## orthorhombic Pb2GaNbO6 (space group No. 38)
DFT (r2SCAN) results
net spin moment: 0.0 Bohr magnetons per atom

## monoclinic Na5(CN2)2(N3) (space group No. 8)
r2SCAN+rVV10 results
net spin moment: 0.0 Bohr magnetons per atom

## orthorhombic CdIBr (space group No. 59)
r2SCAN+D4 results
net spin moment: 0.0 Bohr magnetons per atom

## hexagonal Ca3PdPt2Cd3 (space group No. 189)
DFT (r2SCAN) results
net spin moment: 0.0 Bohr magnetons per atom

## RuPtIn2Sn2 (space group R-3m)
DFT (r2SCAN) results
net spin moment: 0.0 Bohr magnetons per atom

## cubic IrBe2Zn (space group No. 225)
DFT (r2SCAN) results
net spin moment: 0.0 Bohr magnetons per atom

## RaSrAs2 (space group P63/mmc)
r2SCAN+rVV10 results
net spin moment: 0.0 Bohr magnetons per atom

## HgCN2 (space group P21/c)
r2SCAN+D4 results
net spin moment: 0.0 Bohr magnetons per atom

## tetragonal lutetium orthoniobate (space group No. 141)
DFT (r2SCAN) results
net spin moment: 0.0 Bohr magnetons per atom

## tetragonal cuprous aluminum tetrabromide (space group No. 112)
rev-vdW-DF2 results
net spin moment: 0.0 Bohr magnetons per atom

## orthorhombic Nb2AlB2 (space group No. 65)
DFT (r2SCAN) results
remark: the magnetic order is undecided
net spin moment: 0.1 Bohr magnetons per atom

## RbC2O2 (space group P4/mmm)
r2SCAN+rVV10 results
net spin moment: 0.0 Bohr magnetons per atom